We ran DD-r2SCANH with spin-orbit coupling on NaLaTi2O6 in R32 and found that its offset of the lowest direct gap above the band gap computed with DD-r²SCANH is 0.07 eV.

We ran DD-r2SCANH on KHSiO3 in Cmce and found that its offset of the lowest direct gap above the band gap computed with DD-r²SCANH is 0.10 eV.

When NaCuSe in P4/nmm is calculated with DD-r2SCANH with spin-orbit coupling, the offset of the lowest direct gap above the band gap computed with DD-r²SCANH is 0.00 eV.

We ran DD-r2SCANH on KSiB3 in R-3m and found that its offset of the lowest direct gap above the band gap computed with DD-r²SCANH is 0.05 eV.

When α-BaCu2Se2 is calculated with DD-r2SCANH with spin-orbit coupling, the offset of the lowest direct gap above the band gap computed with DD-r²SCANH is 0.00 eV.

We ran DD-r2SCANH with spin-orbit coupling on BaB2O4 in R-3c and found that its offset of the lowest direct gap above the band gap computed with DD-r²SCANH is 0.07 eV.

We ran DD-r2SCANH on ScP3O9 in R32 and found that its offset of the lowest direct gap above the band gap computed with DD-r²SCANH is 0.00 eV.

When Na2H2S3O10F2 in P2/c is calculated with DD-r2SCANH, the offset of the lowest direct gap above the band gap computed with DD-r²SCANH is 0.27 eV.

When ilmenite NaBiO3 in R-3 is calculated with DD-r2SCANH with spin-orbit coupling, the offset of the lowest direct gap above the band gap computed with DD-r²SCANH is 0.07 eV.

We ran DD-r2SCANH with spin-orbit coupling on Tl3BO3 in P6_3/m and found that its offset of the lowest direct gap above the band gap computed with DD-r²SCANH is 0.16 eV.

When Na2Zn(SeO4)2·2H2O in P-1 is calculated with DD-r2SCANH with spin-orbit coupling, the offset of the lowest direct gap above the band gap computed with DD-r²SCANH is 0.20 eV.

We ran DD-r2SCANH with spin-orbit coupling on LiCuS in F-43m and found that its offset of the lowest direct gap above the band gap computed with DD-r²SCANH is 0.00 eV.

When LuHf2TaO8 in P2 is calculated with DD-r2SCANH with spin-orbit coupling, the offset of the lowest direct gap above the band gap computed with DD-r²SCANH is 0.00 eV.

We ran DD-r2SCANH on K2P3 in Fmmm and found that its offset of the lowest direct gap above the band gap computed with DD-r²SCANH is 0.00 eV.

When RbCaBr3 in Pnma is calculated with DD-r2SCANH with spin-orbit coupling, the offset of the lowest direct gap above the band gap computed with DD-r²SCANH is 0.00 eV.

When K2NaGaAs2 in Ibam is calculated with DD-r2SCANH with spin-orbit coupling, the offset of the lowest direct gap above the band gap computed with DD-r²SCANH is 0.00 eV.

When Hg3ICl in I4mm is calculated with DD-r2SCANH with spin-orbit coupling, the offset of the lowest direct gap above the band gap computed with DD-r²SCANH is 0.59 eV.

When Cs2GeF6 in Fm-3m is calculated with DD-r2SCANH with spin-orbit coupling, the offset of the lowest direct gap above the band gap computed with DD-r²SCANH is 0.09 eV.

We ran DD-r2SCANH with spin-orbit coupling on Cs2PoF6 in Fm-3m and found that its offset of the lowest direct gap above the band gap computed with DD-r²SCANH is 0.26 eV.

We ran DD-r2SCANH with spin-orbit coupling on Tl3Ta3O6(BO3)2 in P-62m and found that its offset of the lowest direct gap above the band gap computed with DD-r²SCANH is 0.19 eV.

We ran DD-r2SCANH on LiBO2 in Pna2_1 and found that its offset of the lowest direct gap above the band gap computed with DD-r²SCANH is 0.30 eV.

We ran DD-r2SCANH with spin-orbit coupling on Sr2SbI in P6_3/mmc and found that its offset of the lowest direct gap above the band gap computed with DD-r²SCANH is 0.30 eV.

When LuOCl in R-3m is calculated with DD-r2SCANH with spin-orbit coupling, the offset of the lowest direct gap above the band gap computed with DD-r²SCANH is 0.30 eV.

We ran DD-r2SCANH with spin-orbit coupling on K2Ba(O2)2 in Ibam and found that its offset of the lowest direct gap above the band gap computed with DD-r²SCANH is 0.00 eV.

We ran DD-r2SCANH with spin-orbit coupling on AlAsO3 in R-3 and found that its offset of the lowest direct gap above the band gap computed with DD-r²SCANH is 0.64 eV.

We ran DD-r2SCANH with spin-orbit coupling on BaHgO2 in P6_3/mmc and found that its offset of the lowest direct gap above the band gap computed with DD-r²SCANH is 0.23 eV.

When Ba3ZnTa2O9 in P-3m1 is calculated with DD-r2SCANH with spin-orbit coupling, the offset of the lowest direct gap above the band gap computed with DD-r²SCANH is 0.12 eV.

When Ba(PF6)2 in P-42_1m is calculated with DD-r2SCANH with spin-orbit coupling, the offset of the lowest direct gap above the band gap computed with DD-r²SCANH is 0.01 eV.

When Na3As in P6_3/mmc is calculated with DD-r2SCANH with spin-orbit coupling, the offset of the lowest direct gap above the band gap computed with DD-r²SCANH is 0.00 eV.

When Tl2PtF6 in Fm-3m is calculated with DD-r2SCANH with spin-orbit coupling, the offset of the lowest direct gap above the band gap computed with DD-r²SCANH is 0.00 eV.

We ran DD-r2SCANH with spin-orbit coupling on Pt2SeBr2 in C2/c and found that its offset of the lowest direct gap above the band gap computed with DD-r²SCANH is 0.07 eV.

When Cs2PdI4 in P4/mmm is calculated with DD-r2SCANH with spin-orbit coupling, the offset of the lowest direct gap above the band gap computed with DD-r²SCANH is 0.34 eV.